DFT results

[CCSD(T)//ωB97X-D3(BJ)] gaseous FeO, name: iron monoxide (remark: not checked against measurements): vertical electron affinity = 1.43 eV, EA (adiabatic) = 1.51 eV, first VDE of the corresponding monoanion = 1.55 eV
[ωB97M-V//ωB97X-D3(BJ)] gaseous YBr2(NH2), name: amidodibromoyttrium: proportion of Y 5s character in the extra electron's orbital in the optimised anion structure = 45 %, proportion of Y 4d character in the extra electron's orbital in the optimised anion structure = 29 %, excess-electron MO fraction outside the free atoms' occupied AO shells (optimized anion) = 23 %, root-mean-square (RMS) radius of the orbital occupied by the extra electron in the geometry-optimized anion = 2.3 Å
[r2SCAN-D4//ωB97X-D3(BJ)] SiH3SiH + H⁻ channel of DEA to gaseous Si2H5 (remark: not checked against measurements): thermochemical onset at 0 K = 2.60 eV
[r2SCAN+rVV10//rev-vdW-DF2] bond-breaking step that turns adsorbed Hf(NH)I2 into adsorbed Hf(NH)I plus iodine adatom on Hf/N-terminated HfN(100) (remark: this method puts whole depositions too far uphill; the program warned about an electronic state): reaction energy for separately adsorbed reactants and products = -0.04 eV
[HSE06-D3(BJ)//r2SCAN+rVV10] β-Si3N4(0001) terminated with 6.0 NH2 and 6.0 NH groups per nm², reaction N-AlMe2* + NH3 + NH3 → N-AlMe(NH2)* + CH4 + NH3 (co-reactant's ligand exchange; following N-H* + AlMe3 → N-AlMe2* + CH4; the grafted Al is bonded to one N and two NH2 of the surface), lateral cell area of 1.50 nm² (remark: not checked against measurements): coadsorption energy Eco-ads of both molecules before they react, negative if bound = -0.76 eV, E_rxn at the most stable site found (separated products vs. separated reactants) = -1.21 eV
[CCSD(T)//ωB97X-D3(BJ)] gaseous InH, name: indium monohydride (remark: not checked against measurements): vertical ionisation energy (VIE) = 8.05 eV, IP_ad = 8.04 eV, vertical electron affinity = 0.27 eV, EA (adiabatic) = 0.29 eV, first VDE of the corresponding monoanion = 0.28 eV
[HSE06 hybrid DFT] an O vacancy near the interface of amorphous Al2O3 on β-Ga2O3(-201), 0.7 Å into the amorphous Al2O3 from interface 2, total charge +1, reaction: H in the O vacancy → the vacancy + H on a nearby anion (remark: one path at one site in one model; not checked against measurements): forward energy barrier = 2.42 eV
[HISS] interstitial O near the interface of amorphous Al2O3 on amorphous InGaZn4O7, 7.0 Å into the amorphous InGaZn4O7 from interface 2, bonded to 1 In + 3 Zn at charge +2, bonded to 1 Ga + 2 In + 1 Zn at charge -2 (remark: one site in one model; a metastable level in HSE06; the glass itself may hold the carrier; the defect moves or rebonds away from this site; the same calculation in HSE06 missed its lab check): (0/-1) charge transition level above the VBM of amorphous InGaZn4O7 = 2.41 eV
[r2SCAN with a full core hole] amorphous InZnO_x (In/Zn = 1/3), O atom (neighbours Zn at 1.87 Å (which has 4 O), Zn at 1.96 Å (4 O), In at 2.03 Å (5 O)), melt-quench model no. 3, without defects, 1 eV smearing, energy calibration from the experimental ZnO peak position (remark: not checked against measurements; a learned potential made the glass): O K-edge σ_abs at peak 1 of 3 = 0.79 Mb, O K-edge absorption cross section at the 2nd of 3 peaks = 0.72 Mb, O K-edge absorption cross section at the 3rd of 3 peaks = 0.51 Mb
[transition-state theory on rev-vdW-DF2//r2SCAN+rVV10] amorphous Al2O3 with 7.2 F per nm², RuO4 adsorbed, 1.11 nm² cell (remark: not checked against measurements; one patch of a glass that a learned potential made; the slab has a lower form): activation energy of non-dissociative desorption at 250 °C (Arrhenius) = 0.64 eV, log10 of the rate constant for non-dissociative desorption in s⁻¹ at 150 °C = 8.4, log10 of the rate constant for non-dissociative desorption in s⁻¹ at 250 °C = 9.9, log10 of the rate constant for non-dissociative desorption in s⁻¹ at 350 °C = 10.8, log10 of the rate constant for non-dissociative desorption in s⁻¹ at 450 °C = 11.5
[LAK on r2SCAN geometries] In-Ga-Zn oxide (amorphous, 1:1:2 metal atomic ratio), O atom (bonded to 1 In and 3 Zn; 3.37 Å from the defect) at interstitial H (charge +1; as a hydroxyl; nearest metals Ga at 2.5 Å, Zn at 2.6 Å, Zn at 2.6 Å, Ga at 2.7 Å and In at 2.7 Å) (remark: such values missed their lab check; a learned potential made the glass): ¹⁷O quadrupolar coupling constant C_Q = 2.51 MHz
[transition-state theory on rev-vdW-DF2//r2SCAN+rVV10] clean W(110), reaction IMe → C5H7N2* + H* (by C-H scission; IMe = 1,3-dimethylimidazol-2-ylidene), 1.13 nm² supercell, gas pressure 10 Pa (remark: this method missed its lab check on sticking probabilities): Arrhenius activation energy for reaction from the adsorbed state (250 °C) = 0.86 eV, log10 k_fwd (k_fwd in s⁻¹, adsorbed reactant) at 250 °C = 4.3, log10 of the backward rate constant (s⁻¹) at 250 °C = 0.9, log10 of the reactive uptake coefficient at 250 °C = 0.0
[B2GP-PLYP-D3(BJ)//ωB97X-D3(BJ)] gas-phase dissociative electron attachment e⁻ + GaMe2(OH) → GaMe(OH)⁻ + CH3 (remark: not checked against measurements): thermochemical onset at 0 K = 1.83 eV
[HSE06-D3(BJ)//r2SCAN+rVV10 with a CCSD(T) cluster correction] Si0.5Ge0.5(100)-(2×1), with one H on each dimer atom, etch step (*Ge)SiH3 → *GeH + SiH2(g) (SiH2 leaving; once the site has reacted with 2 H2), at the Si that starts bonded to H at 1.48, H at 1.48, H at 1.49 and Ge at 2.39 Å, whose 1.48 Å bond breaks, whose 2.39 Å bond breaks, 1.22 nm² cell (remark: r2SCAN+rVV10 missed its lab check on barriers; a lower path may exist; may include the relief of strain in an etched pit; no saddle was found; one random arrangement of the alloy): energy barrier = 2.80 eV
[r2SCAN meta-GGA] aluminum nitride (AlN), Al-site Re (ReAl), ground-state configuration in each charge state (remark: not checked against measurements): relaxation volume for q = +2, EF at the VBM = 5.5 Å3, relaxation volume ΔV_rel of the +2 charge state, Fermi energy at the conduction band edge = 19.0 Å3, strain derivative of the defect formation energy, dE_f/dε, for biaxial tension in the (001) plane, q = +2, EF at the VBM = 32 meV/%, rate of change of formation energy with axial tensile strain, stress applied along [100] only, charge +2, electron chemical potential at the valence band maximum = 11 meV/%
[r2SCAN meta-GGA] Ca-doped polar orthorhombic ZrO2 (Pca2₁) with Ca on 3.12% of cation sites and charge-compensating vacancies on 1.56% of O sites, (001) layer biaxially strained by -2%, one Zr31CaO63 quasirandom cell, no configurational averaging (remark: not checked against measurements): a-axis lattice parameter = 5.182 Å, lattice parameter b = 4.974 Å, c-axis length = 5.185 Å
[r2SCAN+rVV10] N2O adsorbed on amorphous HfO2 with 6.7 OH per nm², coverage 0.84 per nm², intact (remark: not checked against measurements; one small patch, and a learned potential made the glass): adsorption energy (negative if bound) = -0.48 eV
[DFT (PBEsol)] Mg/Si co-doped rocksalt GaN with 25% Mg and 25% Si on the cation sites, fully relaxed, single Ga24Mg12Si12N48 SQS (remark: the same calculation in r2SCAN+rVV10 missed its lab check): ΔE relative to wurtzite = 520.9 meV per formula unit
[r2SCAN+rVV10] 5-layer stack of WSe2 in AbA BcB CbC BcB AbA stacking, atomic planes listed from the bottom, A/B/C for anions and a/b/c for cations: vdW gap d_vdW between layers 1 and 2 from the bottom (atomic plane to atomic plane) = 3.280 Å, vdW gap d_vdW between layers 2 and 3 from the bottom (atomic plane to atomic plane) = 3.260 Å, vdW gap d_vdW between layers 3 and 4 from the bottom (atomic plane to atomic plane) = 3.260 Å, vdW gap d_vdW between layers 4 and 5 from the bottom (atomic plane to atomic plane) = 3.280 Å
[DD-r2SCAN] silicon (Si), single vacancy next to a single vacancy (VSi–VSi), ground-state configuration in each charge state (remark: the spin is unsure): lowest principal elastic dipole moment at charge 0 (positive sign: defect expands the lattice) = -40.0 eV, second-largest principal component of the elastic dipole tensor for charge state 0 (positive if the defect expands the lattice) = -5.6 eV, elastic dipole tensor, max. principal value (q = 0, > 0 for expansion) = -3.5 eV
[r2SCAN+rVV10//rev-vdW-DF2] reaction MoH2(EtCp)2(g) + 2 NH3(g) → Mo(s) + 6 C2H4(g) + 2 HCN(g) (remark: this method missed its lab check, putting depositions too far uphill): electronic reaction energy ΔEr = 7.17 eV, ΔG at 200 °C with each gas at 1 bar = 2.61 eV, ΔG at 300 °C with each gas at 1 bar = 1.74 eV, ΔG at 400 °C with each gas at 1 bar = 0.88 eV
[PBEsol on HSE06 geometries] IGZO (InGaZnO4) (P2/m), interstitial Ga (Ga_i), Ga and Zn ordered in rows, charge +2, spin 1/2, about Cs symmetry, nucleus: Zn with 5 O at 1.93 to 2.14 Å, 4.81 Å from the atom with the most spin, mean of 2 alike (remark: this charge is never the stable one; the sign means little, as η is near 1): ⁶⁷Zn electric quadrupole coupling e²qQ/h = 17.7 MHz
[CCSD(T)//ωB97X-D3(BJ)] the gas-phase dissociative ionization e⁻ + NbBr → Nb + Br⁺ + 2 e⁻ (remark: not checked against measurements; includes a large, rough spin-orbit shift): thermochemical onset at 0 K = 15.56 eV
[optB88-vdW//r2SCAN+rVV10] bare Pt(111), reaction Hf(NMe2)4 → Hf(NMe2)3* + NMe2* (Hf(NMe2)4 = tetrakis(dimethylamido)hafnium) at a full inhibitor layer of 3-hexyne (bound by hexyne → C6H9* + ½ H2; 3.0 per nm²), less one molecule per cell,, 1.67 nm² cell (remark: not checked against measurements; an unconfirmed saddle): ETS relative to the separated reactants = 0.58 eV, transition-state energy relative to the adsorbed state = 1.82 eV, transition-state destabilization by the inhibitor (positive if raised), inhibited minus uninhibited surface at their respective best sites = 3.25 eV
[PBE0-D3(BJ)/SMD//B3LYP-D4 with no outer waters and a literature proton hydration energy] the aqueous half-reaction [WO(OH)3(H2O)2] + e⁻ ⇌ [W(OH)5(H2O)]⁻ (remark: the same calculation in ωB97M-V/SMD missed its lab check; the method's mean absolute error on like measurements is 0.38 V): standard electrode potential relative to the standard hydrogen electrode (SHE) = -1.56 V
[scalar-relativistic CCSD(T)] F–Ba pair (neutral atoms, isolated), most stable electronic state found, E = 0 for the dissociated atoms (remark: not checked against measurements): interaction potential at an internuclear distance of 0.2 Å = 8950.6 eV, interaction potential at an internuclear distance of 0.25 Å = 5508.9 eV, interaction potential at an internuclear distance of 0.3 Å = 3649.9 eV, interaction potential at an internuclear distance of 0.35 Å = 2544.3 eV, interaction potential at an internuclear distance of 0.4 Å = 1810.3 eV, interaction potential at an internuclear distance of 0.5 Å = 962.8 eV
[HISS] F on O's site in amorphous In-Zn oxide (In:Zn = 5:1), at an O site originally bonded to In at 2.08 Å, In at 2.17 Å, In at 2.28 Å, In at 2.29 Å (remark: a learned potential made the glass; not checked against measurements; one site in one model): ΔE_rxn of O vacancy filling (½F2 reference, charge +2 → +1, EF = EC, negative when favored) = -3.77 eV
[r2SCAN+rVV10] SiHMe3 adsorbed on bare NiAl(110), coverage 1.08 per nm², intact: closest bonding distance of adsorbate H to surface Ni = 1.66 Å, largest change in Si–H bond distance upon adsorption = 0.053 Å, largest change in Si–C bond distance upon adsorption = -0.010 Å
[r2SCAN meta-GGA] Si dangling bond back-bonded to two Si and one O near the Al2O3/Si(001) interface, 0.6 Å into the Si from interface 1, the upper (001) face of Si against Al2O3, total charge 0, reaction: Si-H + H2O → Si-OH + H2 (remark: one path at one site in one model; only H's modes are counted; not checked against measurements): vibrational zero-point term in the forward activation barrier for ¹H = -0.078 eV, ZPE(TS) − ZPE(initial state), D isotope = -0.055 eV, ZPE(transition state) − ZPE(final state) for hydrogen = 0.055 eV, ZPVE correction to the reverse reaction barrier with D = 0.039 eV, zero-point energy of the products minus that of the reactants, with hydrogen = -0.133 eV, zero-point vibrational energy (ZPVE) correction to the energy of reaction, deuterium case = -0.094 eV
[LAK on r2SCAN geometries] In-Ga-Zn oxide (amorphous, 2:3:1 metal atomic ratio), In atom (bonded to 4 O; 2.96 Å from the defect) at an O vacancy (charge 0; the missing O was bonded to 2 In and 1 Ga; nearest metals In at 2.2 Å, In at 2.3 Å, Ga at 2.9 Å, In at 3.0 Å and Zn at 3.4 Å) (remark: such values missed their lab check, which had only other elements; a learned potential made the glass; it may ionize in a larger cell): ¹¹⁵In NQCC (C_Q) = -193 MHz
[r2SCAN meta-GGA] 4H-silicon carbide, antisite C on the Si sublattice next to antisite Si on the C sublattice (CSi–SiC), 4H polytype, charge 0, Cs symmetry, atom: the defect's C, with 3 C and 1 Si as neighbours: on-site force constant along the stiffest axis (all other atoms fixed) = 33.5 eV/Å², middle eigenvalue of the on-site force-constant matrix with all other atoms held fixed = 18.6 eV/Å², smallest eigenvalue of the on-site force-constant matrix with all other atoms held fixed = 17.9 eV/Å²
[rev-vdW-DF2] gaseous Al(C4H11N)(Me)Cl2 (C4H11N has SMILES CC(C)(C)N), from the crystal with space group P212121, 4 formula units per primitive cell: dipole moment = 7.03 D, lowest ω_harm = 37 1/cm, average Al–Cl bond length = 2.157 Å, average Al–C bond length = 1.954 Å, average Al–N bond length = 2.033 Å